SrIn2S4 [#70] by r2SCAN+rVV10 → mean Bader basin volume (Sr) 19.3 Å³, mean Bader basin volume (In) 18.0 Å³, mean Bader basin volume (S) 30.7 Å³
RbLuZnSe3 [#63] by r2SCAN+rVV10 → mean Bader basin volume (Rb) 27.7 Å³, mean Bader basin volume (Lu) 14.3 Å³, mean Bader basin volume (Zn) 13.9 Å³, mean Bader basin volume (Se) 35.7 Å³
Mg2TaPd3Sb3 [#9] by r²SCAN → mean Bader basin volume (Mg) 6.2 Å³, mean Bader basin volume (Ta) 16.4 Å³, mean Bader basin volume (Pd) 23.4 Å³, mean Bader basin volume (Sb) 28.6 Å³
Ce3Am2O10 [C2/m] by r²SCAN → mean Bader basin volume (Ce) 14.9 Å³, mean Bader basin volume (Am) 15.1 Å³, mean Bader basin volume (O) 12.4 Å³
Na2Ca2NpO6 [#12] by r2SCAN+U → mean Bader basin volume (Na) 8.9 Å³, mean Bader basin volume (Ca) 12.0 Å³, mean Bader basin volume (Np) 14.2 Å³, mean Bader basin volume (O) 17.8 Å³
La2NiPdN [P4/mmm] by r²SCAN → mean Bader basin volume (La) 21.4 Å³, mean Bader basin volume (Ni) 16.2 Å³, mean Bader basin volume (Pd) 27.8 Å³, mean Bader basin volume (N) 12.0 Å³
Ag2PtI5 [#8] by r2SCAN+rVV10 → mean Bader basin volume (Ag) 20.4 Å³, mean Bader basin volume (Pt) 20.0 Å³, mean Bader basin volume (I) 38.0 Å³
Hf4CuN2 [Cmcm] by r²SCAN → mean Bader basin volume (Hf) 14.3 Å³, mean Bader basin volume (Cu) 20.7 Å³, mean Bader basin volume (N) 12.3 Å³
SrCoN3 [#12] by r²SCAN → mean Bader basin volume (Sr) 19.0 Å³, mean Bader basin volume (Co) 15.6 Å³, mean Bader basin volume (N) 16.0 Å³
AuScTe2 [#38] by r2SCAN+rVV10 → mean Bader basin volume (Au) 23.1 Å³, mean Bader basin volume (Sc) 12.1 Å³, mean Bader basin volume (Te) 32.5 Å³
Ni8Au [#139] by r²SCAN → mean Bader basin volume (Ni) 10.7 Å³, mean Bader basin volume (Au) 16.7 Å³
KAu2AsS4 [I222] by r2SCAN+rVV10 → mean Bader basin volume (K) 22.1 Å³, mean Bader basin volume (Au) 27.2 Å³, mean Bader basin volume (As) 14.4 Å³, mean Bader basin volume (S) 27.6 Å³
LiHgPdF6 [#102] by r²SCAN → mean Bader basin volume (Li) 3.3 Å³, mean Bader basin volume (Hg) 18.0 Å³, mean Bader basin volume (Pd) 12.5 Å³, mean Bader basin volume (F) 14.2 Å³
CaCuO2 [#123] by r2SCAN+U → mean Bader basin volume (Ca) 11.1 Å³, mean Bader basin volume (Cu) 11.0 Å³, mean Bader basin volume (O) 12.3 Å³
Sc4Rh2Pt [#166] by r²SCAN → mean Bader basin volume (Sc) 11.5 Å³, mean Bader basin volume (Rh) 30.2 Å³, mean Bader basin volume (Pt) 25.1 Å³
CeS2 [Pnma] by r²SCAN → mean Bader basin volume (Ce) 19.3 Å³, mean Bader basin volume (S) 24.1 Å³
Ag4Sb3Te8 [#12] by r2SCAN+rVV10 → mean Bader basin volume (Ag) 20.7 Å³, mean Bader basin volume (Sb) 24.9 Å³, mean Bader basin volume (Te) 33.3 Å³
Ca2InIrO6 [#14] by r²SCAN → mean Bader basin volume (Ca) 11.5 Å³, mean Bader basin volume (In) 11.4 Å³, mean Bader basin volume (Ir) 11.3 Å³, mean Bader basin volume (O) 12.8 Å³
CeCl3F [C2/m] by r2SCAN+rVV10 → mean Bader basin volume (Ce) 16.5 Å³, mean Bader basin volume (Cl) 27.6 Å³, mean Bader basin volume (F) 15.5 Å³
Ho4NiB14 [#128] by r²SCAN → mean Bader basin volume (Ho) 13.8 Å³, mean Bader basin volume (Ni) 10.3 Å³, mean Bader basin volume (B) 9.1 Å³
V4AuC3 [#194] by r²SCAN → mean Bader basin volume (V) 8.3 Å³, mean Bader basin volume (Au) 20.6 Å³, mean Bader basin volume (C) 10.5 Å³
Cs2PtHg [#164] by r²SCAN → mean Bader basin volume (Cs) 42.6 Å³, mean Bader basin volume (Pt) 38.0 Å³, mean Bader basin volume (Hg) 40.5 Å³
MgNiPtGa [I-4m2] by r²SCAN → mean Bader basin volume (Mg) 4.9 Å³, mean Bader basin volume (Ni) 14.1 Å³, mean Bader basin volume (Pt) 23.0 Å³, mean Bader basin volume (Ga) 13.3 Å³
CaNb3Se6 [#193] by r²SCAN → mean Bader basin volume (Ca) 14.4 Å³, mean Bader basin volume (Nb) 14.4 Å³, mean Bader basin volume (Se) 29.8 Å³
Co7Al12 [#2] by r²SCAN → mean Bader basin volume (Co) 22.5 Å³, mean Bader basin volume (Al) 7.2 Å³
TaON [#109] by r²SCAN → mean Bader basin volume (Ta) 9.8 Å³, mean Bader basin volume (O) 14.0 Å³, mean Bader basin volume (N) 15.4 Å³
SrAlF6 [Fm-3m] by r²SCAN → mean Bader basin volume (Sr) 17.9 Å³, mean Bader basin volume (Al) 3.0 Å³, mean Bader basin volume (F) 17.0 Å³
Y4Bi3P [Cmmm] by r2SCAN+rVV10 → mean Bader basin volume (Y) 16.8 Å³, mean Bader basin volume (Bi) 42.9 Å³, mean Bader basin volume (P) 35.2 Å³
Ca6Ag2Al [#71] by r²SCAN → mean Bader basin volume (Ca) 19.1 Å³, mean Bader basin volume (Ag) 51.2 Å³, mean Bader basin volume (Al) 62.5 Å³
NaIrAs [#129] by r²SCAN → mean Bader basin volume (Na) 9.6 Å³, mean Bader basin volume (Ir) 20.1 Å³, mean Bader basin volume (As) 27.5 Å³
BaAlSbSe4 [#11] by r2SCAN+rVV10 → mean Bader basin volume (Ba) 28.4 Å³, mean Bader basin volume (Al) 5.8 Å³, mean Bader basin volume (Sb) 24.9 Å³, mean Bader basin volume (Se) 36.8 Å³
La2Ir4SnSb3 [P-4m2] by r²SCAN → mean Bader basin volume (La) 21.8 Å³, mean Bader basin volume (Ir) 23.7 Å³, mean Bader basin volume (Sn) 18.2 Å³, mean Bader basin volume (Sb) 20.2 Å³